First-principles data

When EuZn2Si2 [Fmmm] is calculated with PBEsol+D3(BJ)+U, the electronic density of states near the Fermi level (within about 0.4 eV) is 0.267 states/eV per atom, the spin polarization P close to the Fermi level is 14.10 % and the maximum spin magnetic moment on a single atom is 6.706 μ_B.
We ran DFT-PBEsol on substitutional Pd on the Ni site in tetragonal Ni1 O1 Te1 [P4/nmm] (1/8 substitution) and found that its electronic density of states near the Fermi level (within about 0.4 eV) is 0.728 states/eV per atom.
When a neutral vacancy on the Ca sublattice in hexagonal Ca3 Co1 In3 Sn2 [P-62m] (periodic cell with 27 atoms) is calculated with DFT-PBEsol, the electronic density of states near the Fermi level (within about 0.4 eV) is 0.557 states/eV per atom.
When rhombohedral Al1 La2 Rh3 [R-3m] is calculated with r2SCAN+SOC, the electronic density of states near the Fermi level (within about 0.4 eV) is 0.411 states/eV per atom.